[r2SCAN+rVV10] Ag(AsF6)2 (100) surface (space group P-1), outermost layer F, subsurface 2 F: outward relaxation of surface F atoms relative to the slab center = 0.04 Å
[DFT-r2SCAN] SmMnSi2 (010) surface (space group Cmcm), outermost layer Si, subsurface Sm: outward relaxation of surface Si atoms relative to the slab center = 0.04 Å
[DFT-r2SCAN] HfCuGe (001) surface (space group Pnma), outermost layer Cu, subsurface Ge: outward relaxation of surface Cu atoms relative to the slab center = -0.06 Å
[DFT-r2SCAN] Nb15MoO41 (space group C2), (10-1) surface, ending in O over Nb (out of NbO2), O, O (out of NbO), Nb (out of NbO), O, O (out of NbO), O, Nb (out of NbO), O, 2 O (out of NbO2) and Nb: outward relaxation of surface O atoms relative to the slab center = 0.36 Å